V_O defect in the interface region of a-HfO2 on a-SiO2 (d = 3.1 Å from interface 1 into a-SiO2, local coordination 2 × Si, E_F = E_V (a-HfO2), μ ref. O2 molecule) was studied in HISS (remark: one site in one model; not checked against measurements), where its formation energy, charge state +2 equals -0.30 eV, its formation energy, charge state +1 equals 3.62 eV, its formation energy, charge state 0 equals 6.46 eV, its formation energy, charge state -1 equals 12.15 eV and its formation energy, charge state -2 equals 18.49 eV.

PF2 on Al-terminated RuAl(100) was studied in r²SCAN+rVV10//rev-vdW-DF2 (remark: the same calculation in rev-vdW-DF2 missed its lab check; some starts fell apart, so it may be short-lived), where its ΔE_form with HF, PH3 and H2 gases as the energy reference equals -1.51 eV.

Rh(CO)* on AlCl-precovered Rh(111), 9.9 AlCl nm⁻² (surface cell area 1.01 nm²) was studied in rev-vdW-DF2 (remark: this method missed its lab check on clean surfaces; the surface itself rearranges; the layer rearranges into a higher form than its reference, and a lower one may exist), where its formation energy referenced to solid Rh and gas-phase CH4, H2O and H2 equals 2.27 eV and its change in adsorption energy relative to the clean surface (positive = weaker binding) equals 0.22 eV.

Within DD-PBE0, chlorine substituting for oxygen in amorphous indium gallium zinc oxide (In:Ga:Zn = 1:3:2) (O site with d(O–Ga) = 1.79 Å, d(O–Zn) = 1.94, 2.10 Å and d(O–In) = 2.41 Å in the defect-free cell, ε_F at CBM, μ = ½E(Cl2) and ½E(O2)) (remark: a learned potential made the glass; not checked against measurements; one site in one model) is found to have a formation energy of the defect in the +1 charge state of 2.99 eV.

a self-trapped hole center in a-InGaZnO4 (peroxide configuration, q = +2) (on atoms within a few Å of an O site at the top of the valence band, originally bonded to Zn at 1.95 Å, Ga at 1.95 Å, Zn at 2.00 Å, In at 2.17 Å, Fermi level at the conduction band minimum, against the perfect film) was studied in r²SCAN (remark: a learned potential made the glass; not checked against measurements, and a related check on crystals missed; one site in one model; the holes would rather be in the valence band), where its formation energy of the defect in the +2 charge state equals 3.29 eV.

Co(CO) on Si-terminated CoSi2(111) was studied in optB88-vdW//rev-vdW-DF2 (remark: the same calculation in rev-vdW-DF2 missed its lab check), where its formation energy referenced to solid Co and gas-phase CH4, H2O and H2 equals 0.44 eV.

amorphous Ga-Zn-O (Ga:Zn = 1:5) containing one interstitial O2 molecule (at a site beside a void where it rests at charge 0 as a triplet O2 molecule, with O bonded to Zn at 2.44 Å, and O bonded to Zn at 2.40 Å, Fermi level at the conduction band minimum, against O2 gas) was studied in r²SCAN (remark: a learned potential made the glass; not checked against measurements, and a related check on crystals missed; without dispersion; one site in one model), where its formation energy of the defect in the 0 charge state equals 0.67 eV, its formation energy of the defect in the -1 charge state equals -0.01 eV and its formation energy of the defect in the -2 charge state equals -0.64 eV.

Within optB88-vdW//rev-vdW-DF2, Al-terminated Al3Ta(110) with an adsorbed B atom (remark: the same calculation in rev-vdW-DF2 missed its lab check) is found to have an E_f (vs. BH3(g), H2(g)) of 0.64 eV.

Within DD-PBE0, the O-site F dopant in a-In2O3 (for E_F at the conduction band minimum and ½F2 and ½O2 reservoirs, at the oxygen site formerly bound to indium at 2.09, 2.10 and 2.17 Å) (remark: a learned potential made the glass; not checked against measurements; one site in one model) is found to have a formation energy of the defect in the +1 charge state of -1.42 eV and a formation energy of the defect in the -1 charge state of 0.51 eV.

Within r²SCAN+rVV10//rev-vdW-DF2, CN adsorbed on the Mo (321) facet (remark: the same calculation in rev-vdW-DF2 missed its lab check) is found to have a ΔE_form with CH4, NH3 and H2 gases as the energy reference of 0.47 eV.

AlH(N(CH3)3) adsorbed at the Al/Rh-terminated (110) face of RhAl was studied in optB88-vdW//rev-vdW-DF2 (remark: the same calculation in rev-vdW-DF2 missed its lab check), where its formation energy referenced to solid Al and gas-phase CH4, NH3 and H2 equals 0.23 eV.

RuO(chd) adsorbed on Ru(10-11) (chd: 1,3-cyclohexadiene) was studied in RPBE//rev-vdW-DF2 (remark: the same calculation in rev-vdW-DF2 missed its lab check), where its formation energy referenced to solid Ru and gas-phase CH4, H2O and H2 equals 6.94 eV.

Mo(cyclo[CCHCHCHCH])Cp adsorbed on Si-terminated Mo5Si3(110) was studied in rev-vdW-DF2 (remark: this method missed its lab check), where its E_f [reference phases: Mo(s), CH4(g), H2(g)] equals 9.66 eV.

CH3CH(O)CHN(CH2)CH2 on Si-terminated NiSi2(111) was studied in RPBE//rev-vdW-DF2 (remark: the same calculation in rev-vdW-DF2 missed its lab check), where its E_form using CH4, NH3, H2O and H2 gases as references equals 6.15 eV.

fluorine incorporated in place of oxygen in an amorphous In-Ga-O network (In-to-Ga ratio of 1 to 5) (relative to half a molecule each of F2 and O2, electron chemical potential at the CBM, O site with original nearest neighbours Ga at 1.85, 1.86 Å and In at 2.18 Å) was studied in HSE (remark: a learned potential made the glass; not checked against measurements; one site in one model), where its formation energy of the defect in the +1 charge state equals -0.28 eV and its formation energy of the defect in the -1 charge state equals 0.45 eV.

fluorine substituting for oxygen in amorphous indium gallium zinc oxide (In:Ga:Zn = 1:2:1) (O site with d(O–Zn) = 1.99 Å, d(O–In) = 2.16, 2.23 Å and d(O–Ga) = 2.18 Å in the defect-free cell, ε_F at CBM, μ = ½E(F2) and ½E(O2)) was studied in DD-PBE0 (remark: a learned potential made the glass; not checked against measurements; one site in one model; includes a lasting rearrangement of the glass), where its formation energy of the defect in the -1 charge state equals -0.53 eV.